Within r²SCAN+rVV10, the reaction Si-O + NH3 → Si-NH2 + H-O of one molecule with one Si-O bond in non-crystalline ZrSiO4 (one scissile bond (1.67 Å, chosen for a low TS), attacked Si center bound to 4 O, leaving-group O to 1 Si and 2 Zr at 98° and 105° to the scissile bond) (remark: this method missed its lab check on reaction energies; a learned potential made the glass; other bonds change too; the search is unsure in glasses with a metal) is found to have a ΔG_rxn (25 °C, each gas at 1 bar) of -0.28 eV, a ΔG_rxn (400 °C, each gas at 1 bar) of 0.35 eV and a ΔG_rxn (900 °C, each gas at 1 bar) of 1.14 eV.
zirconium on the silicon site near the interface of o-Hf0.5Zr0.5O2(100) on a-SiO2 (z = 1.1 Å into a-SiO2 (z = 0 at interface 1), bonding neighbors: 4 O) was studied in HSE06 (remark: one site in one model; shallow levels aren't counted), where its favoured charge state with the Fermi level at the valence band edge of orthorhombic Hf0.5Zr0.5O2 equals 2 e and its thermodynamically stable charge state at EF = E_CBM of orthorhombic Hf0.5Zr0.5O2 equals 0.00 e.
An In atom (bonded to 5 O; 3.61 Å from the defect) at an O vacancy holding two H (charge 0; as two H on metals; the missing O was bonded to 2 Ga; nearest metals Ga at 1.7 Å, Ga at 1.9 Å, Ga at 2.6 Å, In at 3.4 Å and In at 3.5 Å) in amorphous In-Ga oxide (In:Ga = 1:2) was studied in r2SCAN (remark: not checked against measurements; a learned potential made the glass; includes a lasting rearrangement of the glass; with the core hole its sign may differ), where its initial-state In 1s core-level shift (CLS) from the mean In binding energy in the defect-free film equals 0.59 eV and its change in the atom's initial-state In 1s binding energy on introducing the defect equals -0.04 eV.
Co on Zr's site in monoclinic ZrO2 (space group P21/c) (charge +2, spin 5/2, about C1 symmetry, nucleus: O with 1 Co at 2.08 Å and 3 Zr at 2.11 to 2.23 Å, 2.08 Å from the atom with the most spin) was studied in HSE06 (remark: a lower, rearranged state exists; the ground state is unsure), where its integrated p spin density inside the atomic PAW sphere equals 0.086 electrons.
Within TASK, O vacancy decorated with 2 H atoms near the amorphous HfO2/amorphous SiO2 interface (d_int = 0.8 Å (in a-SiO2, from interface #1)) (remark: one site in one model; shallow levels aren't counted; the passivant doesn't stay bonded at the defect) is found to have a stable charge state at the a-HfO2 VBM of 4 e and a stable charge state with the Fermi level at the conduction band minimum of a-HfO2 of 0.00 e.
A random O atom in amorphous In-Ga-Zn-O (In:Ga:Zn = 4:1:1) (non-defective) was studied in r²SCAN with half a core hole (remark: such values missed their lab check; a learned potential made the glass), where its O K-edge XAS onset energy averaged over 56 sites (at a cross section of 0.25 Mb, broadened by 1 eV, aligned to the experimental ZnO peak) equals 531.72 eV, its lower end of the range of oxygen K-edge onsets across 56 sites (defined at 0.25 Mb, 1 eV spectral broadening, energy axis calibrated with the measured ZnO peak) equals 530.66 eV, its max E_onset of the O K edge (56 sites, σ_abs = 0.25 Mb, broadening 1 eV, aligned to exp. ZnO peak) equals 533.05 eV, its 1σ spread in the O K-edge onset energy across 56 sites equals 0.50 eV and its average O K-edge NEXAFS onset energy (9 sites each bonded to 2 In and 1 Ga, 0.25 Mb cross-section criterion, 1 eV broadening, aligned using the experimental ZnO peak) equals 531.87 eV.
Within HSE06 on r²SCAN geometries, a Ga atom (bonded to 5 O; 3.19 Å from the defect) at interstitial H (charge -1; as H on metal; nearest metals Ga at 1.5 Å, Zn at 2.3 Å, Ga at 3.1 Å, Ga at 3.2 Å and Ga at 3.2 Å) in amorphous In-Ga-Zn-O (In:Ga:Zn = 1:2:1) (remark: such values missed their lab check; a learned potential made the glass; usually not the lowest form at this charge; the sign means little, as η is near 1) is found to have a NQCC C_Q for Ga-71 of -10.3 MHz.
Er on B's site in cubic BAs (space group F-43m) was studied in r2SCAN, where its Bader charge on Er for defect charge state q = +2 equals 1.56 e, its Bader charge on Er for defect charge state q = +1 equals 1.55 e and its Bader charge on Er for defect charge state q = 0 equals 1.41 e.
A surface Pd atom (bonded to 9 Pd, and to Cl of the adsorbate; 0.1 Å above the adsorbate-free surface's top heavy atom) beside reacted SiHCl3 (split into Cl3Si (on Pd) and H (on Pd)) on clean Pd(111) (areal coverage of 0.95 per square nanometer) was studied in PBEsol ΔSCF on r²SCAN+rVV10 geometries (remark: its lab check passed, but had no case like this; other products may be lower), where its Pd 3d5/2 core-level binding energy relative to EF (calibrated against one experimental peak) equals 334.99 eV and its Pd 3d5/2 core-level shift with respect to the substrate line equals -0.10 eV.
Within r²SCAN on HSE06 geometries, a Ni_La center in A-type La2O3 (charge +1, spin 2, about Cs symmetry, nucleus: O with 1 Ni at 1.86 Å and 3 La at 2.52 to 2.67 Å, 1.86 Å from the atom with the most spin, mean of 2 alike) (remark: a lower, rearranged state exists) is found to have a quadrupolar coupling constant χ of oxygen-17 of -3.18 MHz and a ∫(ρ↑ − ρ↓) dV over the atom's Voronoi cell of 0.329 electrons.
Within DD-r²SCAN, Ta on Hf's site next to a vacancy of O in HfZrO4 (space group Pc) (an ordered alloy, in its lowest form at each charge) (remark: not checked against measurements) is found to have a lowest principal value of the elastic dipole tensor for q = +1, EF = E_VBM (positive = expansive) of -10.9 eV, an elastic dipole tensor, middle principal component, q = +1, EF at VBM, positive if the defect expands the lattice of -8.7 eV and a highest principal component of the elastic dipole tensor, P_max (charge state +1, Fermi level at the valence band maximum, positive for expansion of the host) of -2.7 eV.
a freestanding ZrO2 membrane with (010) faces and 6 cation layers, derived from the polar oIII polymorph (Pca2_1) (spontaneous polarization along c, 2×1 cell, bare surfaces, co-doped with 1 La (on Zr) and 1 H (interstitial) per 54 Å², dopants in the outermost cation plane) was studied in PBEsol on r²SCAN+rVV10 geometries (remark: not checked against measurements), where its E_sol vs. La2O3 (hexagonal, consumed), H2O (consumed) and ZrO2 (monoclinic, released) equals -1.868 eV per La and its change in the vacuum level difference across the slab relative to the undoped slab (surface closer to the dopants minus surface farther away) equals -1.60 eV.
An In atom (with a share of the trapped electrons; neighbours O at 2.21, 2.26, 2.34 and 2.54 Å; nearest metal Ga at 3.19 Å; 1.75 Å from the defect) at an O vacancy (charge 0; the missing O was bonded to 1 In, 1 Ga and 1 Zn; nearest metals In at 1.8 Å, Ga at 2.5 Å, Zn at 2.6 Å, Zn at 2.7 Å and In at 3.3 Å) in amorphous In-Ga-Zn oxide (In:Ga:Zn = 3:2:1) was studied in LAK ΔSCF on r²SCAN geometries (remark: not checked against measurements; a learned potential made the glass; it may ionize in a larger cell), where its ΔBE(In 3d) relative to the In mean in the defect-free film equals -0.88 eV.
Ga migration by the vacancy mechanism in TiTaN2 (space group I41/amd) (an ordered alloy, on N's site, paired with a vacancy of N) was studied in r2SCAN, where its Bader charge on Ga at the saddle point equals -1.21 e, its local magnetic moment on Ga in the transition state equals 0 μ_B, its relaxation volume at the saddle point equals 15.5 Å3, its shortest Ga-Ti interatomic distance at the saddle point equals 2.32 Å, its shortest Ga-Ta interatomic distance at the saddle point equals 2.37 Å and its shortest Ga-N interatomic distance at the saddle point equals 2.92 Å.
Within HISS + one-dimensional multiphonon theory with HSE06 coupling, the (V_O + Cu_Zn) complex in wurtzite ZnO (space group #186) (spin state with total moment 0 μB for defect charge +1 and 1 μB for defect charge 0) (remark: a lower electronic state was found; one charge is never the lowest (negative U); one vibration describes it poorly; the carrier changes its orbital on the way; from an extrapolated curve; other routes probably dominate; such values missed their lab check badly, and real capture can be far faster) is found to have a direct MPE electron capture cross section at 300 K (initial charge +1) of 3.7e-22 cm².
The reaction Ga-O + NH3 → Ga-NH2 + H-O of one molecule with one Ga-O bond in amorphous Ga2O3 (at one 1.84 Å bond picked as typical, with the attacked Ga bonded to 4 O, and the leaving O to 3 Ga at angles of 114° and 114° to the bond) was studied in transition-state theory on r²SCAN+rVV10 (remark: not checked against measurements; a learned potential made the glass; other bonds change too; the search is unsure in glasses with a metal; the attacked bond doesn't fully break; includes a lasting rearrangement of the glass; no tunnelling or back reaction), where its common logarithm of the rate per bond in s⁻¹ at sorption equilibrium with 1 bar of gas at 400 °C equals -14.0 and its common logarithm of the rate per bond in s⁻¹ at sorption equilibrium with 1 bar of gas at 900 °C equals -6.0.
Within rev-vdW-DF2, the formation of Al(CH3)2* and H* from AlH(CH3)2* on the Al/Rh-terminated RhAl(110) slab with CH3 preadsorbed at a surface density of 7.9 nm⁻² (slab cell with a surface area of 1.01 nm²) (remark: this method missed its lab check on clean surfaces' barriers; the surface itself rearranges; the layer rearranges into a higher form than its reference, and a lower one may exist) is found to have a forward barrier Ea,fwd, referenced to the adsorbed reactant of 0.29 eV and an activation energy of the reverse reaction from the separately adsorbed products of 0.61 eV.
A freestanding 1.14-nm-thick (001)-oriented thin film of TaP (space group #109) (non-symmetric slab, 8 layers of atoms, tantalum-terminated upper face decorated with ordered oxygen adatoms (9 nm⁻²), at 300 K, current parallel to the less resistive <100> axis in the film plane) was studied in PBEsol on rescaled r²SCAN geometries (remark: not checked against measurements; for the clean film: functionals differ widely on its moments), where its fraction of the adsorbate-free film's ballistic conductance along the same lattice direction equals 0.759.
Within r2SCAN, P on Zn's site in MgZnO2 (space group Pmc21) (an ordered alloy) is found to have a shortest P–O separation, defect charge +3 of 1.55 Å, an off-centre displacement of the P atom at charge +3 of 0.05 Å, a shortest P–O separation, defect charge +1 of 1.64 Å and an off-centre displacement of the P atom at charge +1 of 0.09 Å.
the reaction of H3O⁺(aq) with the SiO2 model cluster SiF3-OSi(OH)3 that hydrolyzes the Si–O bond (with 2 extra explicit water molecules and 1 M etchant, via an associative route) was studied in ωB97M-V/SMD//B3LYP-D4 (remark: this method missed its lab check; probably too high, as the hydronium must stay beside the bond), where its Gibbs free energy of the reactant complex relative to the separated reactants at 25 °C equals 26.0 kJ mol⁻¹, its relative Gibbs energy of TS1 (Si-O formation, 25 °C, separated reactants taken as zero) equals 46.3 kJ mol⁻¹, its relative free energy ΔG of the adduct IM1 at 25 °C (separated reactants taken as zero) equals 39.5 kJ mol⁻¹, its free energy of the second transition state (formation of the Si–O bond) relative to the isolated reactants at 25 °C equals 67.2 kJ mol⁻¹, its Gibbs free energy of the second intermediate (adduct) relative to the separated reactants at 25 °C equals 58.6 kJ mol⁻¹ and its Gibbs free energy change for forming the third intermediate (adduct) from the isolated reactants at 25 °C equals 54.9 kJ mol⁻¹.
COOH adsorbed on Rh(211) precovered with 1.7 (Cp) per nm² (1.78 nm² cell) was studied in RPBE//rev-vdW-DF2 (remark: the same calculation in rev-vdW-DF2 missed its lab check on clean surfaces; the search may have missed a lower arrangement of the layer; the clean surface's cell may differ in width), where its change in E_ads with respect to the pristine surface (positive = less strongly bound) equals -0.05 eV.
The (Sn_Ga + O_As) complex in ZB GaAs (charge +1, spin 1/2, about C3v symmetry, nucleus: Ga with 4 As at 2.44 to 2.47 Å, 4.15 Å from the atom with the most spin, mean of 3 alike) was studied in PBEsol on HSE06 geometries (remark: this charge is never the stable one), where its ∫(ρ↑ − ρ↓) dV over the atom's Voronoi cell equals 0.021 electrons.
Within RPBE on r²SCAN geometries, vacancy-assisted Ag migration in Ni2Si (space group #62) (Ni sublattice, paired with V_Ni, lattice parameters b < a < c) (remark: not checked against measurements; activation energies built on it missed their lab check) is found to have an activation energy for migration in the [010] direction of 1.10 eV, an upper bound on Em for in-plane migration in (001) of 1.28 eV, an upper bound on the barrier to 3D long-range migration, Em of 1.48 eV and an E_saddle,max (solute hops) − E_min (solute–vacancy pair) of 1.09 eV.
A Cu_i center in C (space group #227) (q = -2, 1 unpaired spin, defect density 1e20 cm⁻³, without phonon-carrier scattering) was studied in PBEsol (partly with r²SCAN force constants) + T-matrix and Boltzmann transport (remark: the same calculation in r2SCAN missed its lab check on dopants that give free carriers; leaves out scattering by the defect's spin or reorientation; from a small supercell, whose images affect the defect strongly), where its average inverse relaxation time for phonon-defect scattering at 4 THz (force-constant change ΔK only) equals 2.5 ns⁻¹, its average inverse relaxation time for phonon-defect scattering at 6 THz (force-constant change ΔK only) equals 18 ns⁻¹, its average inverse relaxation time for phonon-defect scattering at 8 THz (force-constant change ΔK only) equals 100 ns⁻¹, its average inverse relaxation time for phonon-defect scattering at 12 THz (force-constant change ΔK only) equals 200 ns⁻¹, its average inverse relaxation time for phonon-defect scattering at 16 THz (force-constant change ΔK only) equals 230 ns⁻¹ and its average inverse relaxation time for phonon-defect scattering at 24 THz (force-constant change ΔK only) equals 180 ns⁻¹.